Relaxed structures from a DFT study of these cases:
- H2 adsorbed on amorphous Ta2O5 with 4.7 OH per nm², carrying the product of O-H* + Ru(acac)3 → O-Ru(acac)2* + Hacac
- the reaction Ru(acac)2* + H2 → RuH(acac)* + Hacac on amorphous Ta2O5 with 4.7 OH per nm², carrying the product of O-H* + Ru(acac)3 → O-Ru(acac)2* + Hacac

They can include metastable forms and reference structures, such as a clean host or a free molecule. Learned potentials proposed many of the starting structures, and made any amorphous part.

A slab (C10H27O70RuTa24, net moment 1 μB), relaxed in r2SCAN+rVV10 with the first 49 atoms held:
132
Lattice="11.1278 0 0 -0.443 11.4116 0 0 0 32.5" pbc="T T F"
H 3.724 9.519 6
H 2.882 7.387 6.176
O 2.842 9.295 6.318
O 2.924 6.495 6.567
H 0.595 9.244 6.573
H 1.854 0.684 7.546
O 0.745 9.534 7.479
H 6.773 5.905 7.679
O 9.882 7.999 7.74
O 7.698 6.181 7.752
O 4.599 10.292 7.785
O 2.536 0.328 8.125
O 4.84 5.154 8.054
Ta 2.679 9.712 8.248
Ta 3.183 6.081 8.387
O 7.596 0.341 8.471
O 9.711 10.951 8.577
H 5.228 4.592 8.747
O 1.61 5.16 8.701
O 10.525 2.332 8.774
O 10.202 5.142 8.752
Ta 9.133 6.652 8.841
O 3.209 7.957 8.753
Ta 5.841 0.005 9.033
O 1.934 2.64 8.963
Ta 10.502 9.309 9.037
O 4.866 1.625 9.154
Ta 9.224 1.087 9.33
Ta 0.372 3.85 9.551
O 7.918 2.576 9.663
O 1.227 9.526 9.707
Ta 3.028 1.444 9.814
O 8.508 8.423 9.819
O 3.427 10.754 9.916
O -0.254 7.551 10.128
O 3.652 5.792 10.381
O 8.093 5.994 10.474
O 5.946 4.169 10.618
O 5.814 10.594 10.649
Ta 7.89 4.029 10.814
O 9.86 3.814 10.904
O 9.649 0.663 11.041
O 5.704 8.032 10.97
O 10.435 9.963 11.014
O 1.763 1.004 11.234
O 3.557 2.826 11.165
O 1.224 3.877 11.188
Ta 7.494 7.897 11.373
O 2.809 8.551 11.393
Ta 0.81 8.438 11.544
Ta 4.331 4.619 11.555
Ta 4.379 9.511 11.613
Ta 0.223 0 12.221
O 1.228 6.77 12.419
O 7.717 9.412 12.444
O -0.037 2.035 12.55
O 3.767 11.188 12.517
O 8.014 3.521 12.593
Ta 1.961 2.707 12.711
O 10.217 8.105 12.723
O 0.996 9.995 12.718
O 5.367 5.556 12.872
Ta 10.053 3.601 12.97
O 2.93 4.583 12.96
O 9.972 5.441 12.986
O 7.702 6.832 12.997
O 4.819 8.982 13.35
O 3.57 2.257 13.671
O 9.685 11.127 13.692
O 1.605 0.873 13.784
O 0.801 3.919 13.842
Ta 1.734 5.826 14.008
Ta 3.45 0.345 14.083
Ta 9.649 7.024 14.083
Ta 8.178 10.157 14.149
O 3.097 7.096 14.231
O 6.651 11.234 14.21
Ta 6.471 5.989 14.327
O 9.443 3.176 14.748
O 0.145 6.66 14.921
O 8.647 8.486 14.96
O 2.854 10.019 14.977
O 8.318 5.678 15.144
Ta 3.985 8.508 15.137
O 6.23 4.343 15.261
O 5.665 7.272 15.302
O 4.734 0.751 15.506
Ta 7.986 3.754 15.8
O 2.277 5.276 15.855
O 7.305 2.029 16.002
Ta 6.474 0.294 16.065
O 7.974 10.767 16.142
O 5.33 9.694 16.199
H 1.644 4.729 16.33
H 10.335 1.596 16.688
H 2.927 6.884 16.737
O 3.303 7.785 16.775
H 5.874 9.145 16.775
H 8.416 10.406 16.919
H 4.589 3.778 17.034
O 8.475 4.068 17.59
H 0.526 0.968 17.675
C 10.72 1.525 17.712
O 6.47 0.289 17.904
H 10.894 2.542 18.066
C 4.574 3.943 18.117
H 8.46 3.311 18.207
H 3.568 4.277 18.372
H 5.299 4.719 18.352
H 3.013 1.826 18.452
C 9.692 0.841 18.56
H 10.33 10.431 18.556
C 4.926 2.669 18.808
C 3.977 1.644 18.908
O 8.688 1.561 18.898
H 8.493 8.06 18.904
H 2.748 10.125 18.889
C 9.411 10.901 18.882
O 6.114 2.598 19.291
H 1.605 11.332 19.51
C 4.134 0.452 19.617
C 8.492 10.082 19.562
Ru 6.954 0.845 19.706
C 2.576 10.869 19.675
C 8.827 8.635 19.773
H 9.9 8.481 19.876
O 7.349 10.444 19.984
O 5.191 0.12 20.267
H 8.301 8.254 20.646
H 2.589 10.347 20.631
H 7.638 1.623 21.124
H 7.174 1.009 21.444

A slab (C10H27O70RuTa24, net moment 1 μB), relaxed in r2SCAN+rVV10 with the first 49 atoms held:
132
Lattice="11.1278 0 0 -0.443 11.4116 0 0 0 32.5" pbc="T T F"
H 3.724 9.519 6
H 2.882 7.387 6.176
O 2.842 9.295 6.318
O 2.924 6.495 6.567
H 0.595 9.244 6.573
H 1.854 0.684 7.546
O 0.745 9.534 7.479
H 6.773 5.905 7.679
O 9.882 7.999 7.74
O 7.698 6.181 7.752
O 4.599 10.292 7.785
O 2.536 0.328 8.125
O 4.84 5.154 8.054
Ta 2.679 9.712 8.248
Ta 3.183 6.081 8.387
O 7.596 0.341 8.471
O 9.711 10.951 8.577
H 5.228 4.592 8.747
O 1.61 5.16 8.701
O 10.525 2.332 8.774
O 10.202 5.142 8.752
Ta 9.133 6.652 8.841
O 3.209 7.957 8.753
Ta 5.841 0.005 9.033
O 1.934 2.64 8.963
Ta 10.502 9.309 9.037
O 4.866 1.625 9.154
Ta 9.224 1.087 9.33
Ta 0.372 3.85 9.551
O 7.918 2.576 9.663
O 1.227 9.526 9.707
Ta 3.028 1.444 9.814
O 8.508 8.423 9.819
O 3.427 10.754 9.916
O -0.254 7.551 10.128
O 3.652 5.792 10.381
O 8.093 5.994 10.474
O 5.946 4.169 10.618
O 5.814 10.594 10.649
Ta 7.89 4.029 10.814
O 9.86 3.814 10.904
O 9.649 0.663 11.041
O 5.704 8.032 10.97
O 10.435 9.963 11.014
O 1.763 1.004 11.234
O 3.557 2.826 11.165
O 1.224 3.877 11.188
Ta 7.494 7.897 11.373
O 2.809 8.551 11.393
Ta 0.81 8.438 11.544
Ta 4.331 4.619 11.555
Ta 4.379 9.511 11.613
Ta 0.224 -0.001 12.22
O 1.227 6.77 12.418
O 7.717 9.412 12.443
O 3.769 11.19 12.517
O -0.037 2.034 12.551
O 8.013 3.519 12.593
Ta 1.962 2.708 12.711
O 10.216 8.105 12.723
O 0.995 9.994 12.719
O 5.366 5.556 12.872
Ta 10.052 3.6 12.971
O 2.929 4.584 12.96
O 9.971 5.439 12.987
O 7.701 6.832 12.997
O 4.818 8.982 13.35
O 3.572 2.26 13.673
O 9.687 11.127 13.692
O 1.609 0.874 13.784
O 0.801 3.919 13.842
Ta 1.733 5.826 14.008
Ta 3.454 0.348 14.084
Ta 9.648 7.023 14.083
Ta 8.18 10.157 14.148
O 3.095 7.097 14.232
O 6.653 11.235 14.211
Ta 6.47 5.988 14.327
O 9.441 3.176 14.748
O 0.144 6.66 14.921
O 8.647 8.486 14.96
O 2.856 10.022 14.977
O 8.317 5.679 15.145
Ta 3.984 8.509 15.137
O 6.229 4.341 15.259
O 5.662 7.27 15.303
O 4.738 0.753 15.508
Ta 7.984 3.755 15.801
O 2.275 5.275 15.854
O 7.304 2.029 16.011
Ta 6.478 0.292 16.066
O 7.98 10.77 16.141
O 5.334 9.692 16.195
H 1.643 4.726 16.328
H 10.35 1.642 16.702
H 2.927 6.886 16.74
O 3.302 7.788 16.777
H 5.878 9.144 16.771
H 8.423 10.407 16.917
H 4.551 3.685 16.992
O 8.474 4.072 17.591
H 0.538 1.001 17.686
C 10.732 1.557 17.727
O 6.476 0.274 17.905
H 10.906 2.569 18.095
C 4.534 3.88 18.071
H 8.46 3.315 18.207
H 3.524 4.205 18.318
H 5.248 4.674 18.282
H 3.002 1.757 18.466
C 9.703 0.862 18.564
H 10.356 10.461 18.557
C 4.908 2.629 18.792
C 3.971 1.594 18.92
O 8.69 1.572 18.897
C 9.432 10.921 18.882
H 8.365 8.048 18.991
H 2.777 10.061 18.971
O 6.097 2.584 19.27
C 4.146 0.418 19.647
C 8.518 10.092 19.554
H 1.623 11.272 19.561
Ru 6.962 0.841 19.702
H 9.93 8.466 19.694
C 2.6 10.825 19.736
C 8.859 8.646 19.762
O 7.37 10.442 19.974
O 5.216 0.105 20.288
H 8.478 8.311 20.725
H 2.62 10.33 20.706
H 7.56 1.689 21.122
H 7.28 0.966 21.427

A slab (C10H25O70RuTa24, net moment 1 μB), relaxed in r2SCAN+rVV10 with the first 49 atoms held:
130
Lattice="11.1278 0 0 -0.443 11.4116 0 0 0 32.5" pbc="T T F"
H 3.724 9.519 6
H 2.882 7.387 6.176
O 2.842 9.295 6.318
O 2.924 6.495 6.567
H 0.595 9.244 6.573
H 1.854 0.684 7.546
O 0.745 9.534 7.479
H 6.773 5.905 7.679
O 9.882 7.999 7.74
O 7.698 6.181 7.752
O 4.599 10.292 7.785
O 2.536 0.328 8.125
O 4.84 5.154 8.054
Ta 2.679 9.712 8.248
Ta 3.183 6.081 8.387
O 7.596 0.341 8.471
O 9.711 10.951 8.577
H 5.228 4.592 8.747
O 1.61 5.16 8.701
O 10.525 2.332 8.774
O 10.202 5.142 8.752
Ta 9.133 6.652 8.841
O 3.209 7.957 8.753
Ta 5.841 0.005 9.033
O 1.934 2.64 8.963
Ta 10.502 9.309 9.037
O 4.866 1.625 9.154
Ta 9.224 1.087 9.33
Ta 0.372 3.85 9.551
O 7.918 2.576 9.663
O 1.227 9.526 9.707
Ta 3.028 1.444 9.814
O 8.508 8.423 9.819
O 3.427 10.754 9.916
O -0.254 7.551 10.128
O 3.652 5.792 10.381
O 8.093 5.994 10.474
O 5.946 4.169 10.618
O 5.814 10.594 10.649
Ta 7.89 4.029 10.814
O 9.86 3.814 10.904
O 9.649 0.663 11.041
O 5.704 8.032 10.97
O 10.435 9.963 11.014
O 1.763 1.004 11.234
O 3.557 2.826 11.165
O 1.224 3.877 11.188
Ta 7.494 7.897 11.373
O 2.809 8.551 11.393
Ta 0.809 8.433 11.546
Ta 4.329 4.614 11.55
Ta 4.377 9.514 11.608
Ta -0.224 11.406 12.226
O 1.225 6.766 12.41
O 7.711 9.397 12.475
O 3.765 11.191 12.509
O -0.043 2.03 12.551
O 8.013 3.521 12.592
Ta 1.956 2.708 12.711
O 10.215 8.104 12.725
O 0.992 9.992 12.722
O 5.369 5.543 12.868
Ta 10.055 3.598 12.972
O 2.929 4.585 12.956
O 9.973 5.439 12.982
O 7.708 6.822 12.995
O 4.834 8.997 13.347
O 3.564 2.258 13.663
O 9.668 11.113 13.69
O 1.601 0.869 13.782
O 0.799 3.92 13.839
Ta 1.756 5.836 14.009
Ta 3.446 0.344 14.075
Ta 9.662 7.011 14.081
O 3.096 7.122 14.216
Ta 8.178 10.137 14.185
Ta 6.485 5.963 14.313
O 6.621 11.192 14.25
O 9.433 3.179 14.747
O 0.156 6.659 14.919
O 8.665 8.475 14.98
O 2.866 10.024 14.967
Ta 4.021 8.52 15.13
O 6.256 4.305 15.243
O 8.329 5.675 15.157
O 5.678 7.255 15.268
O 4.75 0.771 15.479
Ta 7.993 3.746 15.817
O 2.316 5.281 15.836
Ta 6.466 0.3 16.065
O 7.334 2.018 16.072
O 5.318 9.705 16.232
O 7.982 10.765 16.185
H 1.764 4.657 16.314
H 2.967 6.871 16.723
O 3.327 7.78 16.749
H 8.344 10.301 16.948
H 7.749 7.602 17.015
H 5.529 9.301 17.096
H 1.142 11.252 17.417
H 1.933 9.646 17.458
O 8.458 4.124 17.623
O 6.354 0.267 17.931
C 1.649 10.519 18.044
C 7.712 7.403 18.092
H 8.304 3.481 18.321
H 6.883 6.716 18.261
H 8.652 6.938 18.38
H 2.513 1.666 18.677
C 2.858 11.107 18.703
C 7.463 8.689 18.806
O 6.235 9.075 18.816
H 0.944 10.195 18.816
C 3.343 1.06 19.015
O 3.782 10.27 18.998
H 9.504 8.952 19.283
C 8.526 9.408 19.364
H 4.863 3.713 19.635
Ru 5.598 10.821 19.568
C 4.295 1.682 19.826
H 10.548 0.558 19.914
H 3.139 3.501 19.973
C 8.46 10.627 20.059
C 4.134 3.124 20.198
O 5.338 1.116 20.318
O 7.408 11.323 20.262
C 9.722 11.222 20.615
H 10.495 10.473 20.771
H 4.356 3.259 21.256
H 9.947 0.322 21.551

A slab (C10H25O70RuTa24, net moment 1 μB), relaxed in r2SCAN+rVV10 with the first 49 atoms held:
130
Lattice="11.1278 0 0 -0.443 11.4116 0 0 0 32.5" pbc="T T F"
H 3.724 9.519 6
H 2.882 7.387 6.176
O 2.842 9.295 6.318
O 2.924 6.495 6.567
H 0.595 9.244 6.573
H 1.854 0.684 7.546
O 0.745 9.534 7.479
H 6.773 5.905 7.679
O 9.882 7.999 7.74
O 7.698 6.181 7.752
O 4.599 10.292 7.785
O 2.536 0.328 8.125
O 4.84 5.154 8.054
Ta 2.679 9.712 8.248
Ta 3.183 6.081 8.387
O 7.596 0.341 8.471
O 9.711 10.951 8.577
H 5.228 4.592 8.747
O 1.61 5.16 8.701
O 10.525 2.332 8.774
O 10.202 5.142 8.752
Ta 9.133 6.652 8.841
O 3.209 7.957 8.753
Ta 5.841 0.005 9.033
O 1.934 2.64 8.963
Ta 10.502 9.309 9.037
O 4.866 1.625 9.154
Ta 9.224 1.087 9.33
Ta 0.372 3.85 9.551
O 7.918 2.576 9.663
O 1.227 9.526 9.707
Ta 3.028 1.444 9.814
O 8.508 8.423 9.819
O 3.427 10.754 9.916
O -0.254 7.551 10.128
O 3.652 5.792 10.381
O 8.093 5.994 10.474
O 5.946 4.169 10.618
O 5.814 10.594 10.649
Ta 7.89 4.029 10.814
O 9.86 3.814 10.904
O 9.649 0.663 11.041
O 5.704 8.032 10.97
O 10.435 9.963 11.014
O 1.763 1.004 11.234
O 3.557 2.826 11.165
O 1.224 3.877 11.188
Ta 7.494 7.897 11.373
O 2.809 8.551 11.393
Ta 0.81 8.436 11.544
Ta 4.332 4.617 11.554
Ta 4.379 9.511 11.612
Ta 0.223 0 12.218
O 1.228 6.766 12.412
O -0.041 2.034 12.546
O 7.71 9.41 12.459
O 3.755 11.189 12.511
O 8.01 3.521 12.592
Ta 1.957 2.708 12.711
O 10.217 8.104 12.721
O 0.999 9.996 12.716
O 5.371 5.542 12.878
Ta 10.05 3.599 12.971
O 2.93 4.58 12.96
O 9.974 5.439 12.98
O 7.702 6.831 12.994
O 4.822 8.994 13.349
O 3.561 2.248 13.672
O 9.691 11.114 13.697
O 1.591 0.869 13.782
O 0.799 3.919 13.842
Ta 1.739 5.826 14.004
Ta 3.429 0.333 14.075
Ta 9.653 7.017 14.081
O 3.099 7.103 14.215
Ta 8.187 10.151 14.16
O 6.67 11.268 14.22
Ta 6.476 5.981 14.331
O 9.434 3.163 14.74
O 0.151 6.657 14.916
O 8.659 8.484 14.964
O 2.859 10.018 14.982
O 8.327 5.673 15.132
Ta 3.989 8.502 15.138
O 6.235 4.352 15.29
O 5.675 7.281 15.29
O 4.739 0.753 15.486
Ta 7.996 3.753 15.813
O 2.294 5.278 15.843
Ta 6.465 0.301 16.038
O 7.305 2.027 16.037
O 5.334 9.705 16.194
O 7.966 10.75 16.161
H 1.684 4.717 16.33
H 2.945 6.856 16.725
H 10.442 1.539 16.752
O 3.32 7.759 16.762
H 5.875 9.161 16.778
H 8.367 10.335 16.932
H 4.507 4.111 17.158
O 8.558 4.09 17.567
H 0.569 0.9 17.822
C 10.783 1.489 17.793
O 6.444 0.279 17.921
H 10.982 2.514 18.113
H 8.542 3.335 18.193
C 4.584 4.28 18.238
H 5.37 5.017 18.397
C 9.693 0.889 18.625
H 3.627 4.674 18.578
H 10.277 10.464 18.824
O 8.688 1.658 18.859
C 4.935 2.993 18.91
O 6.19 2.768 19.05
H 2.903 2.439 19.129
C 9.356 10.978 19.069
C 3.919 2.122 19.326
Ru 6.925 0.993 19.578
H 8.089 8.173 19.92
C 8.435 10.269 19.86
H 2.384 10.64 19.949
C 4.08 0.933 20.04
H 9.803 8.609 20.087
O 7.278 10.679 20.216
C 8.788 8.896 20.348
O 5.199 0.395 20.363
H 1.95 0.723 20.353
C 2.875 0.169 20.503
H 8.66 8.854 21.431
H 2.541 11.326 21.558

A slab (C5H19O68RuTa24, net moment 1 μB), relaxed in r2SCAN+rVV10 with the first 49 atoms held:
117
Lattice="11.1278 0 0 -0.443 11.4116 0 0 0 32.5" pbc="T T F"
H 3.724 9.519 6
H 2.882 7.387 6.176
O 2.842 9.295 6.318
O 2.924 6.495 6.567
H 0.595 9.244 6.573
H 1.854 0.684 7.546
O 0.745 9.534 7.479
H 6.773 5.905 7.679
O 9.882 7.999 7.74
O 7.698 6.181 7.752
O 4.599 10.292 7.785
O 2.536 0.328 8.125
O 4.84 5.154 8.054
Ta 2.679 9.712 8.248
Ta 3.183 6.081 8.387
O 7.596 0.341 8.471
O 9.711 10.951 8.577
H 5.228 4.592 8.747
O 1.61 5.16 8.701
O 10.525 2.332 8.774
O 10.202 5.142 8.752
Ta 9.133 6.652 8.841
O 3.209 7.957 8.753
Ta 5.841 0.005 9.033
O 1.934 2.64 8.963
Ta 10.502 9.309 9.037
O 4.866 1.625 9.154
Ta 9.224 1.087 9.33
Ta 0.372 3.85 9.551
O 7.918 2.576 9.663
O 1.227 9.526 9.707
Ta 3.028 1.444 9.814
O 8.508 8.423 9.819
O 3.427 10.754 9.916
O -0.254 7.551 10.128
O 3.652 5.792 10.381
O 8.093 5.994 10.474
O 5.946 4.169 10.618
O 5.814 10.594 10.649
Ta 7.89 4.029 10.814
O 9.86 3.814 10.904
O 9.649 0.663 11.041
O 5.704 8.032 10.97
O 10.435 9.963 11.014
O 1.763 1.004 11.234
O 3.557 2.826 11.165
O 1.224 3.877 11.188
Ta 7.494 7.897 11.373
O 2.809 8.551 11.393
Ta 0.807 8.429 11.547
Ta 4.331 4.617 11.556
Ta 4.374 9.519 11.612
Ta -0.216 11.407 12.219
O 1.226 6.766 12.413
O -0.035 2.032 12.549
O 7.706 9.416 12.454
O 3.761 11.198 12.522
O 8.015 3.519 12.591
Ta 1.963 2.71 12.711
O 10.208 8.103 12.718
O 0.99 9.99 12.722
O 5.378 5.514 12.891
Ta 10.055 3.597 12.962
O 2.923 4.589 12.952
O 9.985 5.437 12.97
O 7.7 6.828 12.993
O 4.833 9.014 13.352
O 3.568 2.265 13.673
O 9.678 11.134 13.69
O 1.606 0.872 13.784
O 0.8 3.916 13.847
Ta 1.745 5.83 14.017
Ta 3.445 0.351 14.092
Ta 9.657 7.004 14.076
O 3.082 7.133 14.215
Ta 8.195 10.139 14.152
Ta 6.483 5.969 14.339
O 6.643 11.204 14.271
O 9.433 3.161 14.733
O 0.152 6.655 14.921
O 8.664 8.477 14.959
O 2.852 10.025 14.966
O 8.344 5.669 15.129
Ta 4.001 8.515 15.128
O 6.26 4.36 15.335
O 5.674 7.288 15.258
O 4.713 0.773 15.544
Ta 8.018 3.744 15.828
O 2.34 5.287 15.824
O 7.315 2.008 15.997
H 0.47 2.678 16.027
Ta 6.449 0.3 16.061
O 8.042 10.653 16.202
H 1.852 4.636 16.335
O 5.289 9.724 16.256
H 8.181 9.841 16.706
H 1.925 2.02 16.815
H 3.003 6.878 16.765
O 3.338 7.796 16.768
C 0.892 2.326 16.974
H 5.479 9.351 17.124
H 1.108 11.147 17.221
C 0.051 1.21 17.504
O 8.585 4.041 17.59
C 0.106 11.325 17.586
H 0.869 3.155 17.687
H 10.619 8.185 17.656
H 1.101 8.911 17.826
O 6.662 0.142 17.937
O 9.992 1.562 17.871
H 9.106 3.347 18.03
C 0.09 8.899 18.23
C 10.569 10.244 18.167
Ru 8.542 0.324 18.39
O 9.395 10.301 18.697
H 0.107 8.544 19.262
H 8.427 0.887 19.845

A slab (C10H25O70RuTa24, net moment 1 μB), relaxed in r2SCAN+rVV10 with the first 49 atoms held:
130
Lattice="11.1278 0 0 -0.443 11.4116 0 0 0 32.5" pbc="T T F"
H 3.724 9.519 6
H 2.882 7.387 6.176
O 2.842 9.295 6.318
O 2.924 6.495 6.567
H 0.595 9.244 6.573
H 1.854 0.684 7.546
O 0.745 9.534 7.479
H 6.773 5.905 7.679
O 9.882 7.999 7.74
O 7.698 6.181 7.752
O 4.599 10.292 7.785
O 2.536 0.328 8.125
O 4.84 5.154 8.054
Ta 2.679 9.712 8.248
Ta 3.183 6.081 8.387
O 7.596 0.341 8.471
O 9.711 10.951 8.577
H 5.228 4.592 8.747
O 1.61 5.16 8.701
O 10.525 2.332 8.774
O 10.202 5.142 8.752
Ta 9.133 6.652 8.841
O 3.209 7.957 8.753
Ta 5.841 0.005 9.033
O 1.934 2.64 8.963
Ta 10.502 9.309 9.037
O 4.866 1.625 9.154
Ta 9.224 1.087 9.33
Ta 0.372 3.85 9.551
O 7.918 2.576 9.663
O 1.227 9.526 9.707
Ta 3.028 1.444 9.814
O 8.508 8.423 9.819
O 3.427 10.754 9.916
O -0.254 7.551 10.128
O 3.652 5.792 10.381
O 8.093 5.994 10.474
O 5.946 4.169 10.618
O 5.814 10.594 10.649
Ta 7.89 4.029 10.814
O 9.86 3.814 10.904
O 9.649 0.663 11.041
O 5.704 8.032 10.97
O 10.435 9.963 11.014
O 1.763 1.004 11.234
O 3.557 2.826 11.165
O 1.224 3.877 11.188
Ta 7.494 7.897 11.373
O 2.809 8.551 11.393
Ta 0.811 8.432 11.542
Ta 4.329 4.615 11.551
Ta 4.378 9.514 11.614
Ta -0.213 11.405 12.22
O 1.222 6.757 12.395
O 7.7 9.41 12.461
O 3.765 11.196 12.52
O -0.037 2.029 12.557
O 8.013 3.518 12.591
Ta 1.96 2.709 12.714
O 10.212 8.101 12.715
O 0.994 9.988 12.722
O 5.369 5.538 12.876
Ta 10.053 3.597 12.97
O 2.927 4.587 12.952
O 9.969 5.436 12.991
O 7.703 6.826 12.994
O 4.821 8.994 13.346
O 3.573 2.268 13.677
O 9.692 11.112 13.696
O 1.617 0.871 13.783
O 0.8 3.92 13.843
Ta 1.746 5.838 14
Ta 3.464 0.358 14.091
Ta 9.658 7.022 14.082
O 3.08 7.137 14.202
Ta 8.184 10.155 14.161
O 6.668 11.287 14.232
Ta 6.479 5.975 14.319
O 9.425 3.171 14.746
O 0.158 6.667 14.912
O 8.652 8.484 14.954
O 2.871 10.038 14.997
Ta 3.993 8.521 15.142
O 8.327 5.686 15.15
O 6.255 4.328 15.27
O 5.668 7.27 15.271
O 4.768 0.763 15.508
Ta 8.003 3.77 15.824
O 2.34 5.285 15.82
Ta 6.506 0.316 16.058
O 7.35 2.035 16.125
O 7.972 10.74 16.145
O 5.372 9.699 16.158
H 1.843 4.613 16.292
H 6.017 9.158 16.632
H 2.947 6.838 16.688
H 10.695 1.033 16.826
O 3.323 7.742 16.75
H 8.371 10.377 16.949
O 8.512 4.167 17.601
H 7.232 6.88 17.572
C 11.02 0.891 17.864
H 5.589 6.28 17.933
H -0.018 11.352 17.901
O 6.5 0.191 17.95
H 0.562 1.707 18.13
H 8.669 3.435 18.223
C 6.465 6.784 18.34
C 9.806 0.84 18.736
O 7.014 9.036 18.739
O 8.717 11.146 18.707
C 6.107 8.129 18.888
H 6.879 6.161 19.139
C 9.436 1.956 19.504
H 10.144 2.775 19.527
H 4.183 7.5 19.471
C 4.88 8.324 19.52
Ru 6.876 10.884 19.47
C 4.457 9.467 20.201
C 8.309 2.075 20.335
H 2.503 10.27 20.337
O 5.139 10.542 20.371
O 7.372 1.216 20.456
H 2.584 8.544 20.743
C 3.098 9.498 20.83
H 7.164 3.758 20.942
H 8.921 4.042 20.996
C 8.134 3.311 21.167
H 3.184 9.781 21.88
H 8.12 3.035 22.224
